DFT results

At the r²SCAN level, cobalt digermanide (Cmce, no. 64) (-2% strain applied along the [100] axis) shows a longest distance from Co to its first shell of neighbours of 2.486 Å and a mean transverse strain of 0.554 %. At the r²SCAN level, CoGeHf (Pnma, no. 62) (ε_biax = +1.5% in the (010) plane) shows a longest distance from Co to its first shell of neighbours of 2.497 Å and a strain normal to the (010) plane of -1.369 %. At the r²SCAN level, Co3Fe3MnPt (Pmm2, no. 25) (ε_biax = +2.4% in the (010) plane) shows a longest distance from Co to its first shell of neighbours of 3.056 Å and a strain normal to the (010) plane of -1.706 %. According to PBEsol, CoFe4Mn2Ni5 (Pmm2, no. 25) (+0.5% strain applied along the [010] axis) has a longest distance from Co to its first shell of neighbours of 2.482 Å and a mean transverse strain of -0.195 %. At the PBEsol level, Co4Ir2MoTa (Cmmm, no. 65) (-1.5% strain applied along the [001] axis) shows a longest distance from Co to its first shell of neighbours of 2.651 Å and a mean transverse strain of 0.516 %. At the r²SCAN level, Co6Cu2IrRu6 (Cm, no. 8) (+0.8% strain applied along the [001] axis) (remark: not the ground state) shows a longest distance from Co to its first shell of neighbours of 2.643 Å and a mean transverse strain of -0.177 %. According to PBEsol, Mn3FeCo2Ni6 (Pmm2) has a longest distance from Co to its first shell of neighbours of 2.494 Å. At the PBEsol level, RuCoNi2 (Imm2) (+0.75% uniaxial strain along [001]) shows a longest distance from Co to its first shell of neighbours of 2.558 Å and a mean transverse strain of -0.199 %.